Simulation summary

With WC, we obtain for W2CoPt (Pmm2, no. 25) a density of states within about 0.2 eV of the Fermi energy of 0.587 states/eV per atom and a Fermi velocity averaged over the Fermi surface of 4.446 10⁵ m/s.
Calculations on RbBiO3 (Pm-3m, no. 221) with DFT (PBEsol) (remark: doubtful) yield a density of states within about 0.2 eV of the Fermi energy of 0.430 states/eV per atom.
Calculations on TaNbN2 (P-6m2) with rev-vdW-DF2 (remark: doubtful) yield a density of states within about 0.2 eV of the Fermi energy of 0.069 states/eV per atom.
Calculations on Pb2HfTaO6 (P4/mmm, no. 123) (+1% biaxial (001) strain at constant perpendicular cell length) with DFT (PBEsol) yield a density of states within about 0.2 eV of the Fermi energy of 0.332 states/eV per atom, a total energy per atom referenced to zero strain of 3.462 meV per atom and a mean in-plane stress (negative in compression) of 4.402 GPa.